HSE06 hybrid DFT gives Ti on Al's site in zinc-blende AlAs in F-43m (in its lowest form at each charge) (remark: not checked against measurements) a (0/-) defect level above the top of the valence band of 1.68 eV, a ∂(ε(0/-1) − E_VBM)/∂P of 22 meV/GPa and a d[EC − ε(0/-1)]/dP of -43 meV/GPa.
HSE06 hybrid DFT predicts that the complex formed by an O vacancy and a Si-on-Hf substitution in monoclinic HfO2 in P21/c (on the O site with 3 Hf neighbours at a mean 2.08 Å, net spin 0 μB at charge -2 and 1 μB at charge -3, in a metastable form at charge -2) (remark: it has rearranged away from the named sites; one charge is never the lowest (negative U)) has a (2-/3-) defect level above the top of the valence band of 4.96 eV and a (2-/3-) defect level below the bottom of the conduction band of 0.76 eV.
HSE06 hybrid DFT predicts that Sn adatom on a freestanding 1T-phase HfS2 monolayer (remark: depends on the cell's size; such values missed their lab check) has a (0/-) defect level above the top of the valence band of 2.23 eV, a (0/-) defect level below the bottom of the conduction band of -0.05 eV, a (0/-1) transition level referenced to vacuum of -4.83 eV, a (-/2-) defect level above the top of the valence band of 2.71 eV, a (-/2-) defect level below the bottom of the conduction band of -0.53 eV and a (-1/-2) transition level referenced to vacuum of -4.35 eV.
r²SCAN+rVV10 on r²SCAN geometries gives an Ge atom dissolved interstitially in amorphous Si4O5N2 (mean over cells' lowest sites) (remark: not checked against measurements; a learned potential made the glass; charge or spin leaves the guest in some cells) a (2+/+) defect level above the top of the valence band of 1.52 eV and a (+/0) defect level above the top of the valence band of 1.71 eV.